At the rev-vdW-DF2 level, an ordered monolayer of the amine C4H11N (R-NH2 → RNH2*, R = butyl) on bare Au(111) (5.49 molecules per nm², 2 per cell) (remark: this kind of calculation missed its lab check; such tilts were far too large; without the herringbone reconstruction; not every molecule is bonded to the surface) shows an average cant angle of the tails, measured from the surface normal of 14.5 °.

At the rev-vdW-DF2 level, an ordered monolayer of the phosphonic acid C7H9O3P (R-PO(OH)2 → RPO3H* + ½ H2, R = benzyl) on bare Ta(110) (4.35 molecules per nm², 2 per cell) (remark: this kind of calculation missed its lab check; such tilts were far too large) shows an average cant angle of the tails, measured from the surface normal of 34 °.

At the rev-vdW-DF2 level, an ordered monolayer of the thiol C4H10S (R-SH → RS* + ½ H2, R = butyl) on bare (110)-oriented RuAl surface (grafting density 5.32 molecules/nm², 2 per simulation cell) (remark: this kind of calculation missed its lab check; r2SCAN+rVV10's magnetism here may be an artefact; such tilts were far too large) shows an average cant angle of the tails, measured from the surface normal of 25 °.

At the rev-vdW-DF2 level, an ordered monolayer of the thiol C6HF5S (R-SH → RS* + ½ H2, R = pentafluorophenyl) on pristine Cu(100) (grafting density 3.16 molecules/nm², 2 per simulation cell) (remark: this kind of calculation missed its lab check; without the metal adatoms that real thiolates bind; such tilts were far too large) shows an average cant angle of the tails, measured from the surface normal of 7.5 °.

At the rev-vdW-DF2 level, an ordered monolayer of the phosphonic acid C4H11O3P (R-PO(OH)2 → RPO3H* + H*, R = butyl, H* on a surface anion) on bare rutile SnO2(110) (3.11 molecules per nm², 2 per cell) (remark: this kind of calculation missed its lab check; sensitive to the slab's thickness; such tilts were far too large; a proton has passed between the heads, so the equation gives their average form) shows an average cant angle of the tails, measured from the surface normal of 63 °.

At the rev-vdW-DF2 level, an ordered monolayer of the amine C8H19N (R-NH2 → RNH2*, R = octyl) on clean (001) surface of monoclinic ZrO$_2$ (grafting density 2.48 molecules/nm², 2 per simulation cell) (remark: this kind of calculation missed its lab check; such tilts were far too large; includes a rearrangement of the surface) shows an average cant angle of the tails, measured from the surface normal of 64.5 °.

According to rev-vdW-DF2, an ordered monolayer of the carboxylic acid C12H22O2 (R-COOH → RCOO* + H*, R = undec-10-enyl, H* on a surface anion) on bare (101) surface of anatase TiO$_2$ (grafting density 3.45 molecules/nm², 2 per simulation cell) (remark: this kind of calculation missed its lab check; such tilts were far too large) has an average cant angle of the tails, measured from the surface normal of 50.5 °.

According to rev-vdW-DF2, an ordered monolayer of the thiol C4H10S (R-SH → RS* + ½ H2, R = butyl) on bare Re(0001) (4.36 molecules per nm², 2 per cell) (remark: this kind of calculation missed its lab check; such tilts were far too large) has an average cant angle of the tails, measured from the surface normal of 41.5 °.

At the rev-vdW-DF2 level, an ordered monolayer of the phosphonic acid C12H11O3P (R-PO(OH)2 → RPO3H* + H*, R = biphenyl-4-yl, H* on a surface anion) on bare GaN(10-10) (4.06 molecules per nm², 2 per cell) (remark: this kind of calculation missed its lab check; such tilts were far too large; protons moved, so the layer isn't quite the equation's product) shows an average cant angle of the tails, measured from the surface normal of 28 °.